Simulation summary

Formula  Case  Functional  Remark  e²qQ/h for ⁶⁹Ga [MHz]  Voronoi atomic spin population ρ [electrons]
GaN  Ga-site vacancy complexed with a Fe-for-Ga substitution (V_{Ga}–Fe_{Ga}), charge -2, spin 3, about C1 symmetry, nucleus: Ga with 4 N at 1.92 to 1.96 Å, 4.5 Å from the atom with the most spin  PBEsol on HSE06 geometries  not a gapped ground state in this method  12.9  -0.001